Q: What does r2SCAN meta-GGA give for the (10-10) face of MgLaPd2 (space group R-3m, no. 166) (7.8 Å film)?
A: The work function is 3.07 eV.

Task: estimate the PET-OMat-S (machine-learned potential) result for cadmium substituting for magnesium in MgGa2Te4 (space group I-4, no. 82) (1 in 5).
Answer: substitution energy 0.74 eV